First-principles data

Compound  Space group  System  Functional  Remark  Calculated energy gap [eV]  expt.
trigonal zirconium molybdate (ZrMo2O8)  No. 164  uniaxially strained by +2% along [11-20]  HSE06  doubtful: the cells may differ in a second way, such as a distortion that only some of them made, so their differences needn't come from the stated change  4.27  -
β-Si3N4  P63/m  -  HSE06@PBE  -  5.78  Si3N4 (amorphous): band gap 5.0 eV (stoichiometric)
hexagonal SnAlRu3Y  No. 187  -  HISS  -  0.00  -
cubic Ir7Cu  No. 225  -2% (001) biaxial strain  LDA  -  0.00  -
rhombohedral Ag3GeF7  No. 160  uniaxially strained by -1.5% along [11-20]  PBEsol  -  0.63  -
PtAu2AgIn2  R3m  at 3 GPa  PBEsol  -  0.00  -
orthorhombic Ta2TiGe6  No. 21  -  BEEF-vdW  -  0.00  -
rhombohedral CS14  No. 166  +1.5% (0001) biaxial strain  rVV10  -  1.99  -
rhombohedral BeRb4AsP  No. 160  -  r2SCAN  -  1.20  -
orthorhombic ordered Sn1.5Si1.5Pb2  No. 44  -  vdW-DF2  -  0.00  -
Zr2SSe3  Cm  -  r2SCAN+D3(BJ)  -  0.00  -
c-titanium(IV) sulfide  -  -  AM05  -  0.00  TiS2 (C6 (CdI2 type), P-3m1): optical gap 0.7 eV (298 K, near-stoichiometric, slightly Ti-rich)